First-principles data

amorphous InZnO_x (In/Zn = 1/3), Zn atom (neighbours O at 1.88, 1.90 and 2.39 Å; H at 1.75 Å; nearest metal Zn at 2.70 Å; 1.75 Å from the defect) at an O vacancy holding one H (charge +1; as H on metal; the missing O was bonded to 2 In and 2 Zn; nearest metals In at 2.1 Å, Zn at 2.2 Å, In at 2.5 Å, Zn at 2.7 Å and Zn at 2.7 Å) by LAK on r2SCAN geometries (remark: such values missed their lab check; a learned potential made the glass; the sign means little, as η is near 1) -> nuclear quadrupole coupling constant C_Q of ⁶⁷Zn -39.3 MHz, EFG asymmetry parameter η 0.94